formula	case	method	Wiberg bond order between the central Si and the leaving N	intrinsic atomic orbital (IAO) charge on the Si center [e]	leaving-nitrogen IAO charge [e]
the intermediate in the aqueous cleavage of the Si-N bond of Si(CH3)(OH)2-NHSiH3 (a cluster model of SiCN) by OH⁻	3 further explicit waters, etchant at 1 mol/L, associative path; at this point: adduct	ωB97M-V/SMD//B3LYP-D4	0.69	1.72	-1.15
the fifth transition state in the aqueous cleavage of the Si-N bond of Si(NH2)F2-N(SiH3)2 (a cluster model of silicon nitride) by OH⁻	3 further explicit waters, etchant at 1 mol/L, associative path; at this point: Si-N breaks	ωB97M-V/SMD//B3LYP-D4	0.19	1.90	-1.16